Calculated properties

Within r²SCAN+rVV10, the band of the bend of SiH bonded to three Si (4 modes per cell) at the reacting site after the step SbH3(g) → SbH2* + H* (at two bonded surface atoms (bare Si and bare Si)) on otherwise H-covered Si(110) (1.3 nm² cell) (remark: the product may have lower forms) is found to have a harmonic wavenumber of the band's lowest mode of 615 cm-1 and a harmonic wavenumber of the band's highest mode of 637 cm-1.